Computed values

1. orthorhombic Mo10B5C (space group Cmme, no. 67), middle pair: r²SCAN (remark: doubtful: the cell, or its vacuum, may be too small for this result) binding energy Eb of the defect pair (negative for attraction) 0.053 eV
2. monoclinic Ba9LaAu4Bi2 (space group C2/m, no. 12), far configuration: GGA-PBEsol (remark: doubtful) binding energy Eb of the defect pair (negative for attraction) -0.063 eV
3. triclinic Bi2CN17 (space group P1, no. 1), middle pair: PET-OMat-S+D3(BJ) (machine-learned potential) binding energy Eb of the defect pair (negative for attraction) -0.112 eV
4. monoclinic TiSn3SAsSe6 (space group Pm, no. 6), middle pair: PET-OMAD-S (machine-learned potential) (remark: doubtful: it includes the strain energy of another functional's geometry) binding energy Eb of the defect pair (negative for attraction) -0.462 eV
5. monoclinic W9Mo2Si16 (space group C2, no. 5), middle pair: GGA-PBEsol (remark: doubtful) binding energy Eb of the defect pair (negative for attraction) -1.262 eV
6. trigonal Hf3Ti3TeS5Se6 (space group P31m, no. 157), middle pair: r²SCAN (remark: doubtful: it includes the strain energy of another functional's geometry) binding energy Eb of the defect pair (negative for attraction) -0.499 eV
7. monoclinic Hf4Zn5GaAl6 (space group Cm, no. 8), closely spaced impurity pair: r²SCAN (remark: doubtful) binding energy Eb of the defect pair (negative for attraction) 0.048 eV
8. orthorhombic HfW2MoSi7As (space group Amm2, no. 38), closely spaced impurity pair: r2SCAN-L (remark: doubtful: it includes the strain energy of another functional's geometry) binding energy Eb of the defect pair (negative for attraction) 0.003 eV
9. triclinic Nb7AlB6 (space group P-1, no. 2), closely spaced impurity pair: r2SCAN+D3(BJ) (remark: doubtful: it includes the strain energy of another functional's geometry) binding energy Eb of the defect pair (negative for attraction) -0.105 eV
10. Ta2Sn4Pt2PSe15 (space group P3m1), far pair: HSE (remark: doubtful: it includes the strain energy of another functional's geometry) binding energy Eb of the defect pair (negative for attraction) 0.263 eV
11. orthorhombic Ag25Ge2 (space group Immm, no. 71), closely spaced impurity pair: PET-OMat-S (machine-learned potential) binding energy Eb of the defect pair (negative for attraction) 0.028 eV
12. triclinic Ru7SSi8 (space group P1, no. 1), closely spaced impurity pair: r2SCAN+D3(BJ)-ATM (remark: doubtful: a label or description may not fit the structure that was computed) binding energy Eb of the defect pair (negative for attraction) -1.032 eV
13. triclinic Hf2ZrTiAsS7 (space group P1, no. 1), middle pair: SevenNet-l3i5+D3(BJ) (machine-learned potential) (remark: doubtful) binding energy Eb of the defect pair (negative for attraction) 0.035 eV
14. orthorhombic Ni7AgB4 (space group Amm2, no. 38), far configuration: HSE (remark: doubtful: it includes the strain energy of another functional's geometry) binding energy Eb of the defect pair (negative for attraction) -0.311 eV
15. CdPd8Te6 (space group Pm), middle pair: HSE12s (remark: doubtful: it includes the strain energy of another functional's geometry) binding energy Eb of the defect pair (negative for attraction) 0.006 eV
16. Li2H2Zn2C2SeO7 (space group Pm), middle pair: MACE-MPA-0 (machine-learned potential) binding energy Eb of the defect pair (negative for attraction) -0.061 eV